First-principles data

With r2SCAN, we obtain for InGa4Bi in P6/mmm a mean Bader atomic volume of indium of 25.8 Å³, a mean Bader atomic volume of gallium of 20.3 Å³ and a mean Bader atomic volume of bismuth of 31.3 Å³.
Calculations on Ti2Ta3Ru in P63/mmc, No. 194 with r2SCAN yield a mean Bader atomic volume of titanium of 12.2 Å³, a mean Bader atomic volume of tantalum of 19.8 Å³ and a mean Bader atomic volume of ruthenium of 23.1 Å³.
With r²SCAN+rVV10, we obtain for LaInPo2 in Amm2 a mean Bader atomic volume of lanthanum of 24.0 Å³, a mean Bader atomic volume of indium of 25.5 Å³ and a mean Bader atomic volume of polonium of 41.4 Å³.
With r2SCAN, we obtain for CoNi2Al3 in P4/mmm, No. 123 a mean Bader atomic volume of cobalt of 18.3 Å³, a mean Bader atomic volume of nickel of 17.6 Å³ and a mean Bader atomic volume of aluminum of 5.5 Å³.
With r2SCAN, we obtain for SrMg2Rh in Cmcm, No. 63 a mean Bader atomic volume of strontium of 22.1 Å³, a mean Bader atomic volume of magnesium of 13.5 Å³ and a mean Bader atomic volume of rhodium of 48.8 Å³.
With r²SCAN+rVV10, we obtain for NbOBr2 in C2, No. 5 a mean Bader atomic volume of niobium of 12.1 Å³, a mean Bader atomic volume of oxygen of 14.5 Å³ and a mean Bader atomic volume of bromine of 32.4 Å³.
With r2SCAN, we obtain for ZrNi4Ga2Al in R-3m a mean Bader atomic volume of zirconium of 13.8 Å³, a mean Bader atomic volume of nickel of 14.9 Å³, a mean Bader atomic volume of gallium of 13.3 Å³ and a mean Bader atomic volume of aluminum of 5.7 Å³.
With r²SCAN+rVV10, we obtain for Sb4S3 in R-3m, No. 166 a mean Bader atomic volume of antimony of 26.0 Å³ and a mean Bader atomic volume of sulfur of 27.0 Å³.
Calculations on AgScTe3 in P21/m, No. 11 with r²SCAN+rVV10 yield a mean Bader atomic volume of silver of 22.5 Å³, a mean Bader atomic volume of scandium of 12.1 Å³ and a mean Bader atomic volume of tellurium of 36.7 Å³.
Calculations on La2Cr2C3 in C2/m with r2SCAN yield a mean Bader atomic volume of lanthanum of 20.9 Å³, a mean Bader atomic volume of chromium of 9.9 Å³ and a mean Bader atomic volume of carbon of 14.4 Å³.
Calculations on NbPt5Cu in P4/mmm, No. 123 with r2SCAN yield a mean Bader atomic volume of niobium of 11.3 Å³, a mean Bader atomic volume of platinum of 17.7 Å³ and a mean Bader atomic volume of copper of 10.2 Å³.
With r²SCAN+rVV10, we obtain for TlTbS2 in R-3m, No. 166 a mean Bader atomic volume of thallium of 29.4 Å³, a mean Bader atomic volume of terbium of 16.1 Å³ and a mean Bader atomic volume of sulfur of 29.0 Å³.
With r²SCAN+rVV10, we obtain for CsPbInSe3 in Cmcm a mean Bader atomic volume of cesium of 39.6 Å³, a mean Bader atomic volume of lead of 25.3 Å³, a mean Bader atomic volume of indium of 20.3 Å³ and a mean Bader atomic volume of selenium of 39.5 Å³.
With r²SCAN+rVV10, we obtain for C3H11NO7P2Zn in P-1, No. 2 a mean Bader atomic volume of nitrogen of 8.7 Å³, a mean Bader atomic volume of hydrogen of 4.1 Å³, a mean Bader atomic volume of zinc of 11.1 Å³, a mean Bader atomic volume of carbon of 9.6 Å³, a mean Bader atomic volume of phosphorus of 3.4 Å³ and a mean Bader atomic volume of oxygen of 17.3 Å³.
With r²SCAN+rVV10, we obtain for RhClF8 in P-1, No. 2 a mean Bader atomic volume of rhodium of 9.6 Å³, a mean Bader atomic volume of chlorine of 13.6 Å³ and a mean Bader atomic volume of fluorine of 13.8 Å³.
With r2SCAN, we obtain for Y3NiN in Cmcm, No. 63 a mean Bader atomic volume of yttrium of 17.7 Å³, a mean Bader atomic volume of nickel of 30.4 Å³ and a mean Bader atomic volume of nitrogen of 16.5 Å³.
Calculations on La2Pd3PtGa4 in P-4m2, No. 115 with r2SCAN yield a mean Bader atomic volume of lanthanum of 21.8 Å³, a mean Bader atomic volume of palladium of 21.8 Å³, a mean Bader atomic volume of platinum of 23.8 Å³ and a mean Bader atomic volume of gallium of 15.7 Å³.
Calculations on Ce2ZrTiN5 in Cmc21, No. 36 with r2SCAN yield a mean Bader atomic volume of cerium of 16.5 Å³, a mean Bader atomic volume of zirconium of 10.8 Å³, a mean Bader atomic volume of titanium of 8.0 Å³ and a mean Bader atomic volume of nitrogen of 13.5 Å³.
With r2SCAN, we obtain for Sr2Mg2P3 in C2/m, No. 12 a mean Bader atomic volume of strontium of 19.5 Å³, a mean Bader atomic volume of magnesium of 6.6 Å³ and a mean Bader atomic volume of phosphorus of 38.7 Å³.
Calculations on YbSn3 in Pm-3m, No. 221 with r2SCAN yield a mean Bader atomic volume of ytterbium of 17.2 Å³ and a mean Bader atomic volume of tin of 28.5 Å³.
Calculations on Nb2Ga in P42/mnm, No. 136 with r2SCAN yield a mean Bader atomic volume of niobium of 16.7 Å³ and a mean Bader atomic volume of gallium of 17.0 Å³.
With r2SCAN, we obtain for Th2Zn in I4/mcm, No. 140 a mean Bader atomic volume of thorium of 29.9 Å³ and a mean Bader atomic volume of zinc of 20.9 Å³.
Calculations on CsYSn2Cl8 in P-1, No. 2 with r²SCAN+rVV10 yield a mean Bader atomic volume of cesium of 37.9 Å³, a mean Bader atomic volume of yttrium of 14.1 Å³, a mean Bader atomic volume of tin of 26.7 Å³ and a mean Bader atomic volume of chlorine of 32.2 Å³.
Calculations on CaRh3ZnSi in P-6m2, No. 187 with r2SCAN yield a mean Bader atomic volume of calcium of 13.8 Å³, a mean Bader atomic volume of rhodium of 20.4 Å³, a mean Bader atomic volume of zinc of 12.5 Å³ and a mean Bader atomic volume of silicon of 11.8 Å³.